{"compound": "pristine Co(0001)", "system": "surface Co atom (bonded to 9 Co, and to Cl of the adsorbate; level with the adsorbate-free surface's top heavy atom; one of 9 alike) beside the adsorbed product of the step MoCl3* → MoCl2* + Cl* (earlier: MoCl5 dissociates at its bond to Cl, then the fragment gives Cl to the face), areal coverage of 1.19 per square nanometer", "method": "r2SCAN ΔSCF on r2SCAN+rVV10 geometries", "remark": "its lab check passed, but had no case like this; its calibration, in a metal, may not carry over; the product may have lower forms; about the mean of a spin-split line", "EB(Co 2p3/2) (EF = 0, calibrated to one experimental line) [eV]": 778.23}